{"formula": "VB", "sg": "I4_1/amd, #141", "case": "pressurized to 10 GPa", "measured": "VB (Cmcm) at ambient pressure: band gap = 0 eV (metallic, no gap)", "xc": "HSE06", "computed band gap [eV]": 0.0}
{"formula": "LaCrCl2F4", "sg": "I4/mmm, #139", "case": "-1% equibiaxial strain in (001)", "xc": "PBEsol", "magnetic moment [μB per atom]": 0.4}
{"formula": "ScInGa2S6", "sg": "Imm2, #44", "xc": "HSE06", "formation energy [eV per atom]": -1.0}
{"formula": "NbRuCo4", "sg": "F-43m", "xc": "TM", "remark": "doubtful: it includes the strain energy of another functional's geometry", "formation energy [eV per atom]": -0.1}
{"formula": "HgZn5STe3Se2", "sg": "Pm", "xc": "HSE06", "mean distance from the Hg site to its 4 nearest neighbours [Å]": 2.705}
{"formula": "Co2N", "sg": "P4_2/mnm, #136", "xc": "PBEsol+DMFT", "largest lasting moment of a d shell in the paramagnet [μB]": 0.303, "largest instantaneous moment of a d shell [μB]": 1.558, "mass enhancement of the quasiparticles": 1.671}
{"formula": "Sr2Au3Ag4", "sg": "Fmmm, #69", "case": "ε_[001] = +0.75%, uniaxial", "xc": "MACE-MPA-0 (machine-learned potential)", "energy relative to the unstrained cell [meV/atom]": 0.282, "uniaxial stress, positive in tension [GPa]": 0.535}
{"formula": "CsCdIrCl6", "sg": "P312, #149", "case": "in the unit cell of CsMgIrCl6", "xc": "HSE06", "remark": "doubtful", "electron effective mass [electron masses]": 1.89}
{"formula": "Nb2CoZn", "sg": "P4/mmm, #123", "xc": "HSE06", "bulk modulus [GPa]": 170}
{"formula": "H2CoO2", "case": "freestanding sheet, 120° magnetic order", "xc": "PBEsol", "density of states within about 0.4 eV of the Fermi level [states/eV per atom]": 0.691, "largest spin moment on one atom [μB]": 2.487}
{"formula": "Sc3BiO7", "sg": "Cmcm", "case": "on the lattice of Y3BiO7", "xc": "r²SCAN", "electron effective mass [electron masses]": 0.70}
{"formula": "Bi8TeSe3P2", "sg": "Pm", "xc": "r2SCAN+D3(BJ)", "volume [Å³ per atom]": 29}
{"formula": "Cd2Zn2Se3Te", "sg": "C2, #5", "case": "-0.5% equibiaxial strain in (001)", "xc": "HSE06", "electron effective mass [electron masses]": 0.11}
{"formula": "TlGaF6", "sg": "R-3, #148", "xc": "SevenNet-l3i5 (machine-learned potential)", "formation energy [eV per atom]": -2.3}
{"formula": "C4H12CdI2N4Se4", "sg": "Fdd2, #43", "xc": "HSE06+D3(BJ)", "computed band gap [eV]": 3.0}
{"formula": "L12 TaRh3", "sg": "Pm-3m", "xc": "WC", "formation energy [eV per atom]": -0.6}
{"formula": "HfZr2S5Te", "sg": "P1, #1", "case": "biaxially strained by +2% in the (001) plane, cell otherwise fixed", "xc": "r2SCAN+D3(BJ)", "hole mass (harmonic mean over directions) [m_e]": 0.822, "energy relative to the unstrained cell [meV/atom]": 8.815, "mean in-plane stress, positive in tension [GPa]": 2.833}
{"formula": "rock salt SnTe", "sg": "Fm-3m, #225", "case": "ε_[111] = +0.5%, uniaxial", "measured": "unstrained SnTe (Fm-3m): refractive index = 6.5", "xc": "HSE06", "onset of strong absorption (10 per μm) [eV]": 0.860, "reflectance at 589 nm [%]": 76.46, "refractive index at 589 nm": 3.887, "extinction coefficient at 589 nm": 6.494, "refractive index at 193 nm": 1.469, "extinction coefficient at 193 nm": 1.414}
{"formula": "BaCaAg2Te2F2", "sg": "P4mm, #99", "xc": "PET-MAD-S 1.6 (machine-learned potential)", "lowest optical phonon at the zone centre (negative if imaginary) [cm⁻¹]": 52.71}
{"formula": "Sr3Ta2TiO9", "sg": "P-3m1, #164", "xc": "MACE-MPA-0 (machine-learned potential)", "bulk modulus [GPa]": 172}
{"formula": "KInBr3", "sg": "R3, #146", "xc": "PBEsol", "elastic constant C13 [GPa]": 13.96, "elastic constant C33 [GPa]": 16.73, "elastic constant C44 [GPa]": 8.42, "Poisson's ratio (Hill average)": 0.355, "longitudinal speed of sound in a polycrystal [km/s]": 2.546, "transverse speed of sound in a polycrystal [km/s]": 1.207}
{"formula": "GaAl2B2As5", "sg": "R3m", "xc": "r²SCAN", "formation energy [eV per atom]": -0.2}
{"formula": "NiAs-type TiSb", "xc": "HSE06", "density of states within about 0.2 eV of the Fermi level [states/eV per atom]": 0.676}
{"formula": "K5CuO2Te", "sg": "P4/mmm, #123", "xc": "PBEsol", "formation energy [eV per atom]": -1.1}